Computed values

When the gas-phase dissociative ionization e⁻ + Se(OH)(OEt) → Se(OH) + OEt⁺ (rearranged) + 2 e⁻ is calculated with B2GP-PLYP-D3(BJ)//ωB97X-D3(BJ) (remark: not checked against measurements), the thermochemical onset at 0 K is 8.71 eV.
When an In atom (bonded to 6 O; 3.92 Å from the defect) at an O vacancy holding two H (charge 0; as two H on metals; the missing O was bonded to 2 In, 1 Ga and 1 Zn; nearest metals In at 2.1 Å, In at 2.1 Å, Ga at 2.3 Å, Zn at 2.8 Å and Ga at 3.3 Å) in amorphous In-Ga-Zn oxide (In:Ga:Zn = 3:1:2) is calculated with r²SCAN (remark: not checked against measurements; a learned potential made the glass; includes a lasting rearrangement of the glass; with the core hole its sign may differ), the initial-state chemical shift of the In 1s binding energy from its mean in the defect-free film is 0.10 eV and the initial-state In 1s core-level shift (CLS) from the same atom's binding energy in the pristine structure is 0.10 eV.
When TiO$_2$ anatase ((112) film at 0% biaxial strain, space group I41/amd, the ideal anatase cell's axes a ≤ b) is calculated with PBEsol (remark: not checked against measurements), the unit cell parameter a is 3.770 Å, the length of lattice vector b is 3.770 Å, the c-axis length is 9.553 Å and the formula-unit volume is 33.94 Å³.
We ran r²SCAN on one O atom captured by the Ti monovacancy in tetragonal Al$_3$Ti (I4/mmm) (O next to 3 Al and 1 Ti) (remark: not checked against measurements) and found that its binding energy E$_b$ between the vacancy and the O interstitial (zero-point vibrations omitted, positive if binding is favourable) is 1.06 eV and its interstitial O–vacancy binding energy including zero-point energy (positive = attractive) is 1.06 eV.
When the ethylenediamine-assisted hydrolysis of the Si–Si bond in the silicon cluster model SiH$_2$(SiH$_3$)-SiH$_3$ in aqueous solution (3 further explicit waters, etchant at 1 mol/L, associative path) is calculated with ωB97M-V/SMD//B3LYP-D4 (remark: this method missed its lab check), the ΔE‡_elec(gas) contribution to ΔG‡ (25 °C) is 65.9 kJ mol⁻¹, the continuum solvation correction ΔΔG_solv to the free-energy barrier at 25 °C is -49.7 kJ mol⁻¹, the zero-point energy contribution to the Gibbs free energy of activation at 25 °C is 7.0 kJ mol⁻¹, the thermal enthalpy component of the free energy barrier at 25 °C is 1.8 kJ mol⁻¹ and the entropic contribution (−TΔS‡) to the Gibbs free energy of activation at 25 °C is 46.8 kJ mol⁻¹.
We ran HSE06 on monoclinic ZrO$_2$, space group P21/c, with Gd on 12.5% and Ta on 12.5% of cation sites (stress-free, one quasi-random Zr24Gd4Ta4O64 cell) (remark: not checked against measurements) and found that its direction-averaged optical permittivity is 4.51.
We ran r²SCAN on 1L-Ga$_2$Se$_3$ (α-In$_2$Se$_3$ type) (at -2% biaxial strain, relaxed from a polar start, fourfold metal below and sixfold above) (remark: not checked against measurements) and found that its valence-band maximum (VBM) vs. vacuum above the slab is -6.203 eV and its CBM energy referenced to the top-surface vacuum level is -4.793 eV.
We ran PBEsol ΔSCF on r2SCAN+rVV10 geometries on a Cl atom (in Cl3Hf; bonded to Hf; one of 2 alike) of the adsorbed product of the step O-H* + HfCl4 → O-HfCl3* + HCl on hydroxylated monoclinic ZrO2(001), with 7.5 bridging OH per nm² (coverage 0.93 per nm²) (remark: its lab check passed, but had no case like this; the product may have lower forms) and found that its binding energy E$_b$ of the chlorine 2p3/2 level with respect to the vacuum level of the surface without adsorbates (calibrated to one measured line) is 203.23 eV.
We ran rev-vdW-DF2 on Al(CH$_3$)$_2$Cl$_2$ adsorbed on the Al/Rh-terminated RhAl(110) surface and found that its shortest Cl-Rh distance (adsorbate Cl, surface Rh) is 2.52 Å, its longest intra-adsorbate Al-C bond length is 1.97 Å and its d(Al–Cl) in the adsorbate is 2.29 Å.
When In substituting for Zn in wurtzite ZnO is calculated with r2SCAN with HSE06 band edges + a hydrogenic model with r2SCAN's band mass (remark: the host's gap may be too narrow; this method missed its lab check), the transition level ε(+/0) measured from the VBM is 2.51 eV and the transition level ε(+/0) measured down from the CBM is 0.03 eV. When ZnO (P63mc) is measured, the defect level below the conduction band is 63.2 meV (for In, donor, Zn site) and the defect level below the conduction band is 63 meV (for In, donor, dilute limit).
We ran r2SCAN+rVV10 on single Ni atom on suspended pristine single-layer 1H-WSe$_2$, 6% biaxial tension applied (at the transition state for passing through) and found that its distance of the atom from the monolayer mid-plane is 0.00 Å, its electrons lost by Ni according to Bader charge analysis is 0.00 e, its Hirshfeld spin moment of Ni is 0.00 μ_B, its total magnetic moment is 0 μ_B, its shortest Ni-W distance is 2.32 Å and its shortest Ni-Se distance is 2.59 Å.
When the reaction RhCp(CO)2* → Rh(CO)2* + (Cp)* on Si-terminated MnP-type RhSi(011) (axes b < a < c) is calculated with harmonic transition-state theory on r2SCAN+rVV10//rev-vdW-DF2 (remark: the same calculation in rev-vdW-DF2 missed its lab check on barriers; the saddle is mainly another motion than the bond's breaking), the lg(k$_{fwd}$/s⁻¹) at 200 °C is 8.7, the lg(k$_{fwd}$/s⁻¹) at 300 °C is 9.3, the lg(k$_{fwd}$/s⁻¹) at 400 °C is 9.7, the log10 of the reverse rate constant in s⁻¹ at 300 °C, per site at unit coverages is -0.3 and the log10 of the reactive sticking coefficient at 300 °C is 0.0.
We ran BEEF-vdW on rev-vdW-DF2 geometries on an ordered monolayer of the phosphonic acid C4H11O3P (R-PO(OH)2 → RPO3H* + ½ H2, R = butyl) on bare Ag(111) surface (remark: this kind of calculation missed its lab check) and found that its surface density that minimises the energy per adsorbed molecule (3.47, 3.97 and 4.63 compared) is 3.97 molecules/nm².
When interstitial Au in monoclinic HfO2 (P21/c) (charge 0, spin 1/2, about C1 symmetry) is calculated with DD-PBE0 on HSE06 geometries (remark: this charge is never the stable one), the integrated spin density summed over all Au sites is 0.29 electrons, the integrated spin density summed over all Hf sites is 0.17 electrons and the integrated spin density summed over all O sites is 0.54 electrons.
We ran HSE06 on ε-TaN (P$\bar{6}$2m) (r2SCAN structure) and found that its Fermi velocity averaged over the Fermi surface is 8.84 ×10⁵ m/s.
We ran HSE06 on O interstitial in low-density amorphous InGaZnO$_4$ (4.75 g/cm³) (at a site where it rests at charge 0 as a peroxide ion, with O bonded to Ga at 1.90 Å, In at 2.28 Å, and O bonded to Zn at 2.15 Å, In at 2.25 Å, In at 2.26 Å) (remark: a learned potential made the glass; not checked against measurements, and a related check on crystals missed; one site in one model; includes a lasting rearrangement of the glass) and found that its transition level ε(0/2−) measured from the VBM is 1.49 eV.
When polar orthorhombic Hf$_{0.5}$Zr$_{0.5}$O$_2$ (space group Pca2_1) with 6.25% of the cations replaced by Ca and 12.5% by Nb (stress-free, one quasi-random Hf13Zr13Nb4Ca2O64 cell, uniform polarization reversal with the polar and spacer layers swapping roles) is calculated with r²SCAN (remark: the same calculation in r2SCAN+rVV10 missed its lab check; real films switch at far lower fields), the E$_c$,int from the path's maximum slope, forward direction is 9.5 MV/cm and the homogeneous-switching coercive field from the path's steepest slope, backward is 9.1 MV/cm.
When the insertion channel of the gas-phase SiCl$_2$ + WF$_6$ reaction leading to W(SiCl$_2$F)F$_5$ is calculated with ωB97X-D3(BJ), the bond length r(W–F) (reactant 1, reacting bond) is 1.84 Å, the MBO(W–F) for the reacting bond in the first reactant is 1.09 and the Hirshfeld stockholder charge of the first reactant's tungsten atom is 0.99 e.
We ran r2SCAN ΔSCF on Zn substituting for Si in 4H-SiC (4H polytype, charge -2, on the Si site with 4 C at 1.89 to 1.90 Å, atom: C with 3 Si at 1.82 Å and 1 Zn at 2.03 Å, 2.0 Å from the defect) (remark: such values missed their lab check) and found that its carbon 1s core-electron binding energy minus its value at the same site in the defect-free lattice is -1.78 eV, its C 1s core-level binding energy shift relative to the average over C sites in the perfect crystal is -1.75 eV, its initial-state term of ΔE$_B$(C 1s) (defective minus perfect crystal, same site) is -1.71 eV and its ΔE$_B$(C 1s) due to final-state effects (vs. the same site in the pristine host) is -0.07 eV.
We ran r2SCAN+rVV10 on one CH4 molecule in Si$_4$O$_5$N$_2$ with an amorphous structure (remark: not checked against measurements; a learned potential made the glass) and found that its median E$_a$ for permeation (highest transition state on the easiest route through the glass vs. the free gas, n = 5 cells) is 2.80 eV, its E$_{top}$ − E$_{gas}$ for permeation, ZPE included (highest point of the easiest path through the glass above the free-gas level, 5-cell median) is 3.00 eV, its activation energy for diffusion, from the most stable site to the top of the easiest path through the glass (median of 5 cells) is 2.77 eV and its E$_{top}$ − E$_{site}$ for diffusion, ZPE included (highest point of the easiest path through the glass above the lowest-energy site, 5-cell median) is 2.87 eV.
We ran optB88-vdW//rev-vdW-DF2 on TiI4 on the Si-terminated (021) facet of TiSi2 in the C49 structure (axis convention a < c < b) (remark: the same calculation in rev-vdW-DF2 missed its lab check on binding energies; the surface itself rearranges) and found that its harmonic Gibbs free energy of adsorption at 10 Pa and 200 °C is -0.50 eV, its harmonic Gibbs free energy of adsorption at 10 Pa and 300 °C is -0.22 eV and its harmonic Gibbs free energy of adsorption at 10 Pa and 400 °C is 0.07 eV.
We ran ωB97M-V/SMD//B3LYP-D4 on the aqueous cleavage of the Si-N bond of Si(NH2)(OH)2-N(SiH3)2 (a cluster model of silicon nitride) by HF with H3O⁺ (3 further explicit waters, etchant at 1 mol/L, its parts already together, associative path) (remark: this method missed its lab check) and found that its ΔG of the product complex vs. separated reactants (25 °C) is -81.4 kJ mol⁻¹.
When an O atom (bonded to 1 Si at 1.67 Å and 2 In at 2.09 to 2.19 Å; 2.9 Å from the defect's centre; 1.2 Å into the amorphous InGaZnO4 from the interface) at an O vacancy with added F (charge +1; 1.3 Å into the amorphous InGaZnO4 from the interface) in a stack of a-SiO$_2$/a-InGaZnO$_4$ stack is calculated with r2SCAN ΔSCF on HSE06 geometries (remark: atoms' shifts narrowly missed their lab check; one small model of the interface; includes a wider rearrangement of the stack), the O 1s chemical shift relative to the same atom in the absence of the defect is 0.88 eV.
We ran r²SCAN on a vacancy of O in alpha-SnO (P4/nmm) (charge 0) (remark: such values missed their lab check) and found that its ΔE$_B$(O 1s) relative to the perfect crystal (initial state, mean of 4 atoms 2.7 Å from the defect centre) is 0.10 eV and its ΔE$_B$(O 1s) relative to the perfect crystal (initial state, mean of 4 atoms 3.8 Å from the defect centre) is -0.01 eV.
We ran transition-state theory on optB88-vdW//r2SCAN+rVV10 on the reaction [C4H12NSi]H* + Ru(EtCp)2 → [C4H12NSi]Ru(EtCp)* + EtCpH (Ru(EtCp)2 = bis(ethylcyclopentadienyl)ruthenium) at a full inhibitor layer of bis(dimethylamino)dimethylsilane (bound by SiMe2(NMe2)2 + 2 H* → SiC4H13N* + C2H7N; 2.0 per nm²) on amorphous WO3 with 4.1 OH per nm² (a model of tungsten's native oxide) (1.46 nm² cell, gas at 10 Pa) (remark: not checked against measurements; a structure isn't fully relaxed; from a constrained structure, not a true saddle; one patch of a glass that a learned potential made; the final products' energy is unknown; with estimated vibrations) and found that its log10 of net reaction events per site per second at 150 °C, disregarding competing reactions is -45.4, its log10 of net reaction events per site per second at 250 °C, disregarding competing reactions is -37.0 and its log10 of net reaction events per site per second at 350 °C, disregarding competing reactions is -31.2.
When As substituting for O in tetragonal HfSiO$_4$ (I4$_1$/amd) (in the growth that favours it most, with chemical potentials relative to the elements of 0 eV for As and -4.47 eV for O) is calculated with r2SCAN with HSE06 band edges (remark: not converged with the cell's size; an unsure finite-size correction; not checked against measurements), the E$_f$(q = +4, E$_F$ = E$_{VBM}$) is -5.08 eV and the E$_f$(q = +3, E$_F$ = E$_{VBM}$) is -3.16 eV.
When the gas-phase reaction Al(CH3CH(CH2)CH3)2(EtCp) → Al(EtCp) + CH3CH(CH3)CH2CH2CH(CH3)CH3 is calculated with r2SCAN-D4//PBE0-D3(BJ) (remark: not checked against measurements), the enthalpy change for the reaction at 298 K is 49.7 kJ mol⁻¹.
We ran DLPNO-CCSD(T)/CBS//B3LYP-D4 plus ωB97M-V/SMD solvation on B-O bond cleavage in B(OH)$_2$-OSi(OH)$_3$ (a borosilicate glass cluster model) by HF with H$_3$O⁺ in aqueous solution (3 further explicit waters, etchant at 1 mol/L, its parts already together, associative path) (remark: this method missed its lab check; the change with temperature is unreliable) and found that its per-bond log10 TST rate (rate in s⁻¹) for 1 M preassociated etchant at T = 80 °C is 3.3.
We ran RPBE//rev-vdW-DF2 on CH$_3$C(CH$_2$)CH$_3$ on Ru(0001) (remark: the same calculation in rev-vdW-DF2 missed its lab check) and found that its chemisorption or physisorption energy (negative if bound) is -0.14 eV and its E$_f$ (vs. CH$_4$(g), H$_2$(g)) is 3.53 eV.
We ran r2SCAN+rVV10 on w-GaN:Sc with Sc at 33.3% of cation sites ((0001) film at -2% biaxial strain, one quasi-random Ga32Sc16N48 cell) (remark: not checked against measurements) and found that its a lattice parameter is 3.233 Å and its unit-cell parameter c is 5.296 Å.
When an O atom (bonded to 2 In and 2 Ga; 3.69 Å from the defect) at interstitial H (charge +1; as a hydroxyl; nearest metals Zn at 2.3 Å, Zn at 2.6 Å, Zn at 2.7 Å, In at 2.8 Å and In at 2.8 Å) in amorphous phase of In-Ga-Zn-O with 4:2:3 cation stoichiometry is calculated with r²SCAN (remark: such values missed their lab check; a learned potential made the glass), the nuclear quadrupole coupling constant C_Q of ¹⁷O is 2.46 MHz and the quadrupolar asymmetry parameter η$_Q$ is 0.72.
When gaseous ClNO2 (name: nitryl chloride) is calculated with binary-encounter-Bethe (BEB) theory on Hartree-Fock orbitals with an ωB97M-V threshold (remark: not checked against measurements), the rate coefficient for ionization by electron impact (Maxwell–Boltzmann distribution, k_BT_e = 2 eV) is 4.7e-17 m³/s, the rate coefficient for ionization by electron impact (Maxwell–Boltzmann distribution, k_BT_e = 3 eV) is 5.8e-16 m³/s, the rate coefficient for ionization by electron impact (Maxwell–Boltzmann distribution, k_BT_e = 5 eV) is 5.2e-15 m³/s and the rate coefficient for ionization by electron impact (Maxwell–Boltzmann distribution, k_BT_e = 10 eV) is 3.4e-14 m³/s.